Crystal  Case  Theory  Remark  Result
a-InZnO (In:Zn = 1:1)  O atom (bonded to 1 In and 3 Zn at 1.91 to 2.17 Å), pristine, quenched model 5  LAK on r2SCAN geometries  such values missed their lab check; a learned potential made the glass  nuclear quadrupole coupling constant C_Q of ¹⁷O 1.77 MHz
In-Ga-Zn oxide (amorphous, 2:1:2 metal atomic ratio)  O atom (bonded to 1 In, 1 Ga and 2 Zn; 3.73 Å from the defect) at an O vacancy with one H 3.5 Å away (charge -1; as H on metal; the missing O was bonded to 1 In, 1 Ga and 1 Zn; the metals nearest to the vacant site are Zn at 1.7 Å, In at 1.9 Å, In at 2.4 Å, Zn at 3.3 Å and In at 3.4 Å)  DFT (r2SCAN)  such values missed their lab check; a learned potential made the glass; it may ionize in a larger cell; metals trap two of the electrons, and in HSE06 such forms are almost never as stable as charge +1  nuclear quadrupole coupling constant C_Q of ¹⁷O 0.88 MHz; asymmetry parameter of the nuclear quadrupole interaction 0.82